Simulation summary

An O atom (bonded to 1 Ga and 3 Zn; 3.05 Å from the defect) at an O vacancy holding two H (charge +2; as one H on metal and a hydroxyl; the missing O was bonded to 1 In, 1 Ga and 1 Zn; nearest metals Zn at 1.9 Å, In at 2.1 Å, Ga at 2.7 Å, Zn at 3.4 Å and Zn at 3.4 Å) in low-density a-InGaZnO4 (ρ = 5.53 g/cm³) was studied in DFT (r2SCAN) (remark: not checked against measurements; a learned potential made the glass; without the cell's charged background, about 0.2 eV higher per unit of positive charge; with the core hole its sign may differ), where its initial-state chemical shift of the O 1s binding energy from its mean in the defect-free film equals 0.72 eV and its initial-state O 1s core-level binding energy shift relative to the same atom in the defect-free structure equals 0.16 eV.